{"compound": "C2 Ge1 Pb3", "space_group": "#156", "method": "PET-OMat-S (machine-learned potential)", "elastic stiffness c11 [GPa]": 85.63, "elastic stiffness c12 [GPa]": 30.68, "elastic stiffness c13 [GPa]": 18.61, "elastic stiffness c33 [GPa]": 61.13, "elastic stiffness c44 [GPa]": -9.75}
{"compound": "Al6 Cu1 Ir1", "space_group": "#187", "method": "MACE-MPA-0 (machine-learned potential)", "elastic stiffness c11 [GPa]": 127.2, "elastic stiffness c12 [GPa]": 159.7, "elastic stiffness c13 [GPa]": 55.00, "elastic stiffness c33 [GPa]": 230.6, "elastic stiffness c44 [GPa]": 23.52}